Simulation summary

With r2SCAN, we obtain for F at the Σ17 (410)[001] symmetric tilt CSL boundary in fcc Cu (1.26 solute atoms per nm²) (remark: this method missed its lab check) a min. E_seg, E(most stable segregation site) − E(most stable site in bulk Cu) of -1.17 eV.